Simulation summary

surface obtained by adding 7.6 N atoms per nm² to bare Mo(100), recoil ejection of N from the surface, N recoil perpendicular to and away from the surface, site 0.03 Å below the outermost atom, 4 N–Mo surface bonds, cell area 0.79 nm², 0 K by DFT (r2SCAN) => mean length of its N-Mo bonds to the surface (before the kick) 2.12 Å, Bader charge of the kicked N (before the kick) -1.29 e, mean Bader charge of the Mo bonded to it (before the kick) 0.64 e